DFT (PBEsol) gives In substituting for Sn in Mg2CoSn [P63/mmc] (1 in 8) an energy of substitution of 0.7 eV.

r2SCAN meta-GGA gives strontium on the barium site in BaMgTe2O7 [Ama2] (1 in 4) an energy of substitution of 0.2 eV.

SOGGA gives arsenic on the tellurium site (next to 2 Cu) in YCuTe2 [P2/m] (1 in 16) an energy of substitution of 0.6 eV.

r²SCAN+D3(BJ)-ATM predicts that Si substituting for C (site 1 of 2) in Hf8C4N [R-3m] (1 in 8) (remark: doubtful: it includes the strain energy of another functional's geometry) has an energy of substitution of 2.8 eV.

DFT (PBEsol) gives antimony on the polonium site in Rb2PoBr6 [Fm-3m] (1 in 4) an energy of substitution of 0.1 eV.

optPBE-vdW gives zirconium on the scandium site in NaScP2S6 [Fdd2] (1 in 4) (remark: doubtful: it includes the strain energy of another functional's geometry) an energy of substitution of 1.6 eV.

HSE06 hybrid DFT predicts that gallium on the indium site in AuInSn [F-43m] (1 in 8) has an energy of substitution of 0.1 eV.

HSE06 hybrid DFT gives molybdenum on the titanium site (site 2 of 2) in Ba2LaTi3O9 [P2/m] (1 in 6) an energy of substitution of 3.4 eV.

vdW-DF-cx gives Ga substituting for Zn (site 3 of 3) in Sr5Zn6 [C2/m] (1 in 18) (remark: doubtful: it includes the strain energy of another functional's geometry) an energy of substitution of -0.6 eV.

HSE06 hybrid DFT gives Ga substituting for Cd (site 3 of 8) in Cd4SSe3 [P3m1] (1 in 24) (remark: doubtful: it includes the strain energy of another functional's geometry) an energy of substitution of 1.1 eV.

PET-OMat-S (machine-learned potential) predicts that nickel on the platinum site (site 1 of 5) in Pt12InSn3 [P4/mmm] (1 in 24) has an energy of substitution of 0.4 eV.

DFT (PBEsol) predicts that tin on the indium site (site 4 of 6) in In6GaPAs6 [Imm2] (1 in 12) has an energy of substitution of 0.8 eV.